DFT results

optB88-vdW//rev-vdW-DF2 gives CH3N(CH2)CHCH(CH3)O_ads → CH3CH(O)CHN(CH2)CH2_ads + H_ads on silicon-terminated NiSi2(111) (remark: not checked against measurements) a reaction energy (each species adsorbed separately) of -0.05 eV.
HSE06 ΔSCF predicts that a Ga atom (bonded to 5 O at 1.84 to 2.03 Å; 1.0 Å into the amorphous InGaZnO4 from the interface) in a stack of a-HfO2/a-InGaZnO4 stack (remark: atoms' shifts narrowly missed their lab check; one small model of the interface) has a core-level Ga 2p binding-energy shift (relative to the mean line inside the amorphous InGaZnO4) of -0.58 eV.
DFT-r2SCAN gives indium replacing silicon (In_{Si}) in 4H-silicon carbide (4H, q = -1, Si site (4 × C at 1.89–1.90 Å)) (remark: such values missed their lab check; the frozen core may make Si's shifts 10 to 20% too large) an initial-state Si 2p binding-energy shift from the perfect crystal (mean over 11 atoms 3.1 Å from the defect's centre) of -0.51 eV.
LC-ωPBE-D3(BJ)/SMD//B3LYP-D4 gives the aqueous cleavage of the Si-H bond of SiH(SiH3)2-H (a cluster model of silicon) by water (helped by H3PO4) (3 further explicit waters, etchant at 1 mol/L, direct path with no adduct) (remark: this method missed its lab check) a Gibbs energy of the reactant complex relative to the separated reactants (25 °C) of 23.5 kJ/mol, a Gibbs energy of the transition state relative to the separated reactants (Si-O forms, Si-H breaks and 4 H transfers, 25 °C) of 129.2 kJ/mol and a Gibbs energy of the product complex relative to the separated reactants (25 °C) of -14.2 kJ/mol.
harmonic transition-state theory on optB88-vdW//rev-vdW-DF2 predicts that formation of adsorbed HF from IrF* and H*, leaving Ir*, on Al/Ir-terminated IrAl(110) (remark: the same calculation in rev-vdW-DF2 missed its lab check on barriers; the saddle is only one stage's, and another may be higher; DFT didn't follow the whole path) has a log10 of the forward rate constant in s⁻¹ (200 °C, per site at unit coverages) of -1.4, a log10 of the forward rate constant in s⁻¹ (300 °C, per site at unit coverages) of 1.0, a log10 of the forward rate constant in s⁻¹ (400 °C, per site at unit coverages) of 2.7 and a log10 of the backward rate constant in s⁻¹ (300 °C, per site at unit coverages) of 11.3.
ωB97X-D3(BJ) gives gaseous BH2OCH3 a dipole moment of 1.76 D.
RPBE//r2SCAN+rVV10 predicts that initially bare amorphous HfO2, after adsorbing 5.0 HF per nm² (1.20 nm² cell) (remark: a rebuilt layer, which a real surface needn't reach; one patch of a glass that a learned potential made) has a shift of the vacuum level from the unmodified surface (against the potential deep in the slab) of -0.02 eV.
r2SCAN+rVV10 predicts that (Al + Ta)-doped rutile TiO2 (16-f.u. cell, Ti sites substituted with 1 Al and 1 Ta) (lowest arrangement found, stress-free, space group Fmmm) (remark: not checked against measurements) has a share of O in the valence band edge of 0.98 and a share of Ti in the conduction band edge of 0.95.
harmonic transition-state theory on RPBE//rev-vdW-DF2 predicts that SiBr2I_ads → SiBr2_ads + I_ads on silicon-terminated Mo3Si(110) has a log10 of the forward rate constant in s⁻¹ (200 °C) of 11.1, a log10 of the forward rate constant in s⁻¹ (300 °C) of 11.3, a log10 of the forward rate constant in s⁻¹ (400 °C) of 11.5 and a log10 of the backward rate constant in s⁻¹ (300 °C, per site at unit coverages) of 10.9.
r2SCAN on r2SCAN+rVV10 geometries gives the reaction Si-O + H2 → Si-H + H-O of one molecule with one Si-O bond in P2O5-SiO2 glass with an atomic ratio Si:P of 8:1 (model composition Si32P4O74) (via the lowest-energy TS located among the bonds studied) (remark: barely checked against measurements; the glass is a bond-switching model; probably about 0.2 eV too low, to judge by coupled cluster on molecules) an activation barrier (from the molecule's lowest state beside the bond) of 2.12 eV.
rev-vdW-DF2 on r2SCAN+rVV10 geometries gives the reaction Si-CH3 + HCl → Si-Cl + CH4 of one molecule with one Si-CH3 bond in methyl-terminated OSG (SiCOH) with Me/Si ≈ 0.67 (Si27C18O45H54 cell) (minimum over the sampled bonds of this type) (remark: the same calculation in r2SCAN+rVV10 missed its lab check on reaction energies; the glass is a bond-switching model) a reaction energy (from the free gas and the empty glass, with the by-product removed to the gas, negative if favourable) of -1.06 eV.
HISS + transition-state theory with r2SCAN prefactors gives a-In-Ga-Zn-O (In:Ga:Zn = 3:1:1) containing an H_i defect (N = 168 atoms, sample 2) (remark: a learned potential made the glass; the activation energy is too high, to judge by measurements; the highest saddle's energy is only estimated) an activation energy of the defect's diffusivity (charge +1, 100 to 400 °C) of 1.41 eV and a log10 of the diffusivity's Arrhenius prefactor in cm²/s (charge +1, 100 to 400 °C) of -0.8.
optB88-vdW//rev-vdW-DF2 predicts that the reaction C2H2* → 2 CH* on Ir(111) precovered with 23.3 B per nm² (1.03 nm² cell) (remark: the same calculation in rev-vdW-DF2 missed its lab check on clean surfaces' barriers; the saddle has no imaginary mode on a rigid slab; the surface itself rearranges; the layer rearranges into a higher form than its reference, and a lower one may exist; the search may have missed a lower arrangement of the layer) has an energy of the transition state relative to the gas-phase reactant of -2.56 eV.
HSE06 ΔSCF on r2SCAN geometries gives an O atom (of a hydroxyl; neighbours Ga at 1.89 Å (which has 4 O), In at 2.17 Å (5 O); H at 0.977 Å; 0.98 Å from the defect) at interstitial H (charge +1; as a hydroxyl; nearest metals Ga at 2.5 Å, Ga at 2.7 Å, In at 2.8 Å, Ga at 3.3 Å and Ga at 3.9 Å) in underdense amorphous InGaZnO4 of density 4.75 g/cm³ (remark: a learned potential made the glass; includes a lasting rearrangement of the glass; without the cell's charged background, about 0.2 eV higher per unit of positive charge) a core-level O 1s binding-energy shift (relative to its element's mean in the defect-free film) of 1.46 eV.
ωB97M-V//r2SCAN+rVV10 predicts that the reaction Ge-H* + SiH3Cl → Ge-SiH2Cl* + H2 on H-passivated Ge(100)-2×1 with each dimer atom bonded to one H (simulation cell cross-section 1.28 nm²) (remark: r2SCAN+rVV10 missed its lab check on barriers) has an activation barrier (from the adsorbed state) of 2.29 eV and a transition-state energy (relative to the separated reactants) of 1.94 eV.
DFT (LDA) predicts that wz-Al0.67Sc0.33N with a cation-site B concentration of 8.33% ((0001) film, biaxial strain ε = +2%, one quasi-random cation arrangement in an Al28Sc16B4N48 cell) (remark: not checked against measurements) has a longitudinal sound speed along c at open circuit of 7.91 km/s.